r2SCAN+rVV10 with PBEsol's Born charges and ε∞ gives the 8-formula-unit CaTiO<sub>3</sub> perovskite supercell with 2 Na substituted for Ca and 2 Ta for Ti (one quasi-random cell, stress-free, space group P1, pseudocubic axes a ≤ b ≤ c, single domain at 0 K and fixed strain) (remark: this method missed its lab check; the perovskite cell's tilts and polarity may come from its cation order; the cell is polar, so this may be a frozen ferroelectric's response; its force constants are noisier than usual; r2SCAN+rVV10 overestimates undoped CaTiO3's permittivity) an average static dielectric constant of 168, an ε<sub>s</sub> along a of 171, a static relative permittivity along the b axis of 271 and a static k value in the c direction of 60.8.
PBEsol predicts that t-phase ZrO<sub>2</sub> (space group P42/nmc) with 3.12 cation% Si and 3.12 cation% Ti (stress-free, one quasi-random Zr30SiTiO64 cell) (remark: the same calculation in r2SCAN+rVV10 missed its lab check) has an orientationally averaged static dielectric constant, clamped cell of 48.0, a smallest eigenvalue of the static ε<sub>r</sub> tensor at zero strain change of 21.1, an intermediate principal component of the static permittivity tensor (clamped) of 55.3 and a largest principal static ε<sub>r</sub> at constant strain of 67.5.
r²SCAN predicts that t-phase Hf<sub>0.5</sub>Zr<sub>0.5</sub>O<sub>2</sub> (space group P42/nmc) with 6.25 cation% Mg and 6.25 cation% W (stress-free, one quasi-random Hf14Zr14Mg2W2O64 cell) (remark: the same calculation in r2SCAN+rVV10 missed its lab check; the tetragonal cell is distorted, and is tetragonal only on average) has an orientationally averaged static dielectric constant, clamped cell of 47.7, a smallest eigenvalue of the static ε<sub>r</sub> tensor at zero strain change of 19.3, an intermediate principal component of the static permittivity tensor (clamped) of 50.2 and a largest principal static ε<sub>r</sub> at constant strain of 73.7.
r2SCAN+rVV10 predicts that magnesium and tungsten co-doped HfO<sub>2</sub>, monoclinic P21/c polymorph, 6.25% and 6.25% of cation sites respectively (stress-free, one quasi-random Hf28Mg2W2O64 cell) has an orientationally averaged static dielectric constant, clamped cell of 18.4, a smallest eigenvalue of the static ε<sub>r</sub> tensor at zero strain change of 14.9, an intermediate principal component of the static permittivity tensor (clamped) of 19.4 and a largest principal static ε<sub>r</sub> at constant strain of 20.8.